DFT results

MgHfN2 (I-42d) by DFT-PBEsol -> formation energy per atom -1.3 eV/atom
W<sub>2</sub>Al<sub>2</sub>S<sub>5</sub>O<sub>3</sub> (P1, triclinic) by DFT-r2SCAN -> v<sub>L</sub> (polycrystal) 5.442 km/s, transverse elastic wave velocity in the polycrystal 2.910 km/s, Debye temperature from elastic constants 385.7 K
BaSr<sub>2</sub>Y (P4/mmm, tetragonal) by DFT-r2SCAN -> calculated VBM–CBM gap 0.0 eV
Cs<sub>4</sub>Cu<sub>3</sub>Ag (Pmm2, orthorhombic), +2% (001) biaxial strain by DFT-PBEsol -> average in-plane stress (tensile positive) 0.397 GPa
ScIn3GaN5 (R3m) by HISS (remark: without LO-TO splitting) -> top zone-centre optical mode 734 cm^-1
Cu<sub>6</sub>SnWSe<sub>4</sub>S<sub>4</sub> (Imm2, orthorhombic) by DFT-r2SCAN -> wavenumber of the lowest-lying optical phonon at the Brillouin zone centre (negative if imaginary) 48.59 cm^-1
V<sub>3</sub>S<sub>3</sub>SeTe<sub>2</sub> (Cm, monoclinic) by HISS -> net magnetization 0.3 μB/atom
ScZrSi2Sb2 (P4mm) by r²SCAN+SOC -> DOS within ~0.2 eV of E<sub>F</sub> 0.416 states/eV per atom
Ti4CN3 (Amm2) by DFT-PBEsol -> wavenumber of the lowest-lying optical phonon at the Brillouin zone centre (negative if imaginary) 161.3 cm^-1
ScIn<sub>2</sub>AlN<sub>4</sub> (Amm2, orthorhombic), at 8 GPa by DFT-PBEsol -> wavenumber of the lowest-lying optical phonon at the Brillouin zone centre (negative if imaginary) 76.80 cm^-1, average κ<sub>L</sub> at 300 K 50.61 W m-1 K-1, orientation-averaged phonon thermal conductivity at 300 K for isotopically pure material 50.92 W m-1 K-1
A15 V3Ir (Pm-3n) by PET-OMat-S (machine-learned potential) -> wavenumber of the lowest-lying optical phonon at the Brillouin zone centre (negative if imaginary) 131.8 cm^-1
InAl<sub>2</sub>BN<sub>4</sub> (P-42m, tetragonal), +2% (001) biaxial strain by MS2 -> atomic volume 10 Å3/atom